DFT results

| Crystal | Space group | Case | Method | Result |
|---|---|---|---|---|
| Ni5Ag3 | Cmmm | lattice fixed to that of Ni5Cu3 | r²SCAN | electronic DOS in a window of about ±0.2 eV centered on the Fermi energy 0.812 states/eV per atom; spin polarization P close to the Fermi level -64.18 %; largest local spin magnetic moment μ_spin 0.553 μ_B |
| Ir2NiCuAl6 | Amm2 | at p = 2.5 GPa | GGA-PBEsol | electronic DOS in a window of about ±0.2 eV centered on the Fermi energy 0.333 states/eV per atom |